[r2SCAN molecular dynamics] HfO2, PKA on the Hf sublattice, monoclinic P2_1/c baddeleyite structure with a < b < c and β = 99°, CN = 7 (O), 192-atom cell, 0 K, knock-on direction [-1 -0.09 0.02], 47° off aiming at a bonded neighbour, line of flight 0.8 Å from the O atom 3.5 Å in front, one MD trajectory after a 51.4 eV recoil: number of vacant Hf sites left = 1, number of vacant O sites left = 0.00, number of atoms left out of place (interstitial, shifted or on another element's site) = 3, number of atoms that took a like atom's site = 0.00, final distance of the struck atom from its site = 4.4 Å